Computed values

Task: estimate the DFT-PBEsol result for RuKO<sub>3</sub> in R-3m.
Answer: formation enthalpy -1.3 eV/atom

Q: What does DFT-HSE06 give for BaSrAg2Sb2Se6 in Pm?
A: The formation enthalpy is -0.9 eV/atom.

Q: What does DFT (LDA) give for GaZn<sub>2</sub>Rh in P6<sub>3</sub>/mmc (remark: doubtful: it includes the strain energy of another functional's geometry)?
A: The formation enthalpy is -0.3 eV/atom.

Task: estimate the optB86b-vdW result for ZrCaP<sub>2</sub> in R3m (remark: doubtful: it includes the strain energy of another functional's geometry).
Answer: formation enthalpy -1.3 eV/atom

Q: What does DFT-PBEsol give for RhMnSrGe<sub>2</sub> in I-4m2?
A: The formation enthalpy is -0.6 eV/atom.

Task: estimate the PET-MAD-S 1.6+D3(BJ) (machine-learned potential) result for Sn<sub>2</sub>GeSSe<sub>5</sub> in Cm.
Answer: formation enthalpy -0.4 eV/atom

Q: What does optB86b-vdW give for Zr7ScPb8 in Cm (remark: doubtful: it includes the strain energy of another functional's geometry)?
A: The formation enthalpy is -0.1 eV/atom.

Task: estimate the rev-vdW-DF2 result for Hf2PtS2Te2Se2 in Cm.
Answer: formation enthalpy -0.9 eV/atom

Q: What does DFT-PBEsol give for Sc<sub>8</sub>AsP<sub>3</sub>Se<sub>4</sub> in R-3m?
A: The formation enthalpy is -1.7 eV/atom.

Q: What does DFT-HSE06 give for MnFe3Co in Imm2 (remark: doubtful: it includes the strain energy of another functional's geometry)?
A: The formation enthalpy is 0.5 eV/atom.

Task: estimate the r²SCAN+SOC result for Sr<sub>2</sub>ZnPBi in P2<sub>1</sub>/m (remark: doubtful: it includes the strain energy of another functional's geometry).
Answer: formation enthalpy -1.0 eV/atom

Q: What does DFT-HSE06 give for ZnPb<sub>3</sub>STe<sub>2</sub>Se in Pm?
A: The formation enthalpy is -0.5 eV/atom.